{"formula": "AlSiP3", "sg": "Pnma", "case": "temperature: 600, bands: hse06, carriers: electrons, doping: 19", "xc": "r2SCAN's bands fitted to HSE06's (with spin-orbit coupling)", "band gap of the bands used, in HSE06 with spin-orbit coupling [eV]": 0.87}
{"formula": "half-Heusler ZrPdPb", "sg": "F-43m", "case": "temperature: 900, bands: hse06, carriers: holes, doping: 19", "xc": "r2SCAN's bands fitted to HSE06's (with spin-orbit coupling)", "band gap of the bands used, in HSE06 with spin-orbit coupling [eV]": 0.48}
{"formula": "AgInTe2", "sg": "Pna21", "case": "temperature: 900, bands: hse06, carriers: holes, doping: 19", "xc": "r2SCAN's bands fitted to HSE06's (with spin-orbit coupling)", "band gap of the bands used, in HSE06 with spin-orbit coupling [eV]": 0.85}
{"formula": "IrTiLiSi", "sg": "F4̄3m", "case": "temperature: 900, bands: hse06, carriers: holes, doping: 19", "xc": "r2SCAN's bands fitted to HSE06's (with spin-orbit coupling)", "band gap of the bands used, in HSE06 with spin-orbit coupling [eV]": 1.78}
{"formula": "scheelite-type TcRbO₄", "case": "temperature: 900, bands: hse06, carriers: electrons, doping: 19", "xc": "r2SCAN's bands fitted to HSE06's (with spin-orbit coupling)", "band gap of the bands used, in HSE06 with spin-orbit coupling [eV]": 4.93}
{"formula": "LiSrBi", "sg": "Pnma", "case": "temperature: 600, bands: hse06, carriers: electrons, doping: 19", "xc": "r2SCAN's bands fitted to HSE06's (with spin-orbit coupling)", "band gap of the bands used, in HSE06 with spin-orbit coupling [eV]": 0.50}
{"formula": "cubic perovskite SnBaO₃", "xc": "r2SCAN's bands fitted to HSE06's (with spin-orbit coupling)", "band gap of the bands used, in HSE06 with spin-orbit coupling [eV]": 2.60}
{"formula": "Sb₂Te₃", "sg": "P3̄m1", "case": "temperature: 600, bands: hse06, carriers: holes, doping: 19", "xc": "r2SCAN's bands fitted to HSE06's (with spin-orbit coupling)", "band gap of the bands used, in HSE06 with spin-orbit coupling [eV]": 0.16}
{"formula": "TlSe-type InTlSe₂", "case": "temperature: 600, bands: hse06, carriers: electrons, doping: 19", "xc": "r2SCAN's bands fitted to HSE06's (with spin-orbit coupling)", "band gap of the bands used, in HSE06 with spin-orbit coupling [eV]": 0.89}
{"formula": "BeTe", "sg": "F4̄3m", "case": "temperature: 900, bands: hse06, carriers: electrons, doping: 19", "xc": "r2SCAN's bands fitted to HSE06's (with spin-orbit coupling)", "band gap of the bands used, in HSE06 with spin-orbit coupling [eV]": 2.36}
{"formula": "OsSb2", "sg": "Pnnm", "case": "temperature: 300, bands: hse06, carriers: electrons, doping: 19", "xc": "r2SCAN's bands fitted to HSE06's (with spin-orbit coupling)", "band gap of the bands used, in HSE06 with spin-orbit coupling [eV]": 0.92}
{"formula": "TlCuHfSe3", "sg": "Cmcm", "case": "temperature: 600, bands: hse06, carriers: electrons, doping: 19", "xc": "r2SCAN's bands fitted to HSE06's (with spin-orbit coupling)", "band gap of the bands used, in HSE06 with spin-orbit coupling [eV]": 1.19}
{"formula": "NbTlSe₃", "sg": "P2₁2₁2₁", "case": "temperature: 600, bands: hse06, carriers: electrons, doping: 19", "xc": "r2SCAN's bands fitted to HSE06's (with spin-orbit coupling)", "band gap of the bands used, in HSE06 with spin-orbit coupling [eV]": 0.61}
{"formula": "Cu₂BaO₄", "sg": "I4₁/a", "case": "temperature: 900, bands: hse06, carriers: electrons, doping: 19", "xc": "r2SCAN's bands fitted to HSE06's (with spin-orbit coupling)", "band gap of the bands used, in HSE06 with spin-orbit coupling [eV]": 2.23}
{"formula": "schafarzikite-type MgSb₂O₄", "case": "temperature: 900, bands: hse06, carriers: holes, doping: 19", "xc": "r2SCAN's bands fitted to HSE06's (with spin-orbit coupling)", "band gap of the bands used, in HSE06 with spin-orbit coupling [eV]": 3.39}
{"formula": "ZnO", "xc": "r2SCAN's bands fitted to HSE06's (with spin-orbit coupling)", "band gap of the bands used, in HSE06 with spin-orbit coupling [eV]": 2.52}
{"formula": "Pb₃Ba₂O₈", "sg": "C2/m", "case": "temperature: 900, bands: hse06, carriers: electrons, doping: 19", "xc": "r2SCAN's bands fitted to HSE06's (with spin-orbit coupling)", "band gap of the bands used, in HSE06 with spin-orbit coupling [eV]": 2.48}
{"formula": "ScAgSe₂", "sg": "P3m1", "case": "temperature: 900, bands: hse06, carriers: electrons, doping: 19", "xc": "r2SCAN's bands fitted to HSE06's (with spin-orbit coupling)", "band gap of the bands used, in HSE06 with spin-orbit coupling [eV]": 1.92}
{"formula": "GaGe2SbTe6", "sg": "R3", "case": "temperature: 600, bands: hse06, carriers: electrons, doping: 19", "xc": "r2SCAN's bands fitted to HSE06's (with spin-orbit coupling)", "band gap of the bands used, in HSE06 with spin-orbit coupling [eV]": 0.67}
{"formula": "Sn₄Ag₃KGe₃Si₃As₁₂", "sg": "P1", "xc": "r2SCAN's bands fitted to HSE06's (with spin-orbit coupling)", "band gap of the bands used, in HSE06 with spin-orbit coupling [eV]": 0.45}
{"formula": "Ag2AlBSe4", "sg": "I-4", "xc": "r2SCAN's bands fitted to HSE06's (with spin-orbit coupling)", "band gap of the bands used, in HSE06 with spin-orbit coupling [eV]": 2.35}
{"formula": "Cu3PSe3S", "sg": "Cm", "xc": "r2SCAN's bands fitted to HSE06's (with spin-orbit coupling)", "band gap of the bands used, in HSE06 with spin-orbit coupling [eV]": 1.45}
{"formula": "Bi₄Pb₇Te₁₃", "sg": "P1̄", "case": "temperature: 600, bands: hse06, carriers: electrons, doping: 19", "xc": "r2SCAN's bands fitted to HSE06's (with spin-orbit coupling)", "band gap of the bands used, in HSE06 with spin-orbit coupling [eV]": 0.32}
{"formula": "Pb₄Te₂SeS", "sg": "R3̄m", "case": "temperature: 300, bands: hse06, carriers: electrons, doping: 19", "xc": "r2SCAN's bands fitted to HSE06's (with spin-orbit coupling)", "band gap of the bands used, in HSE06 with spin-orbit coupling [eV]": 0.24}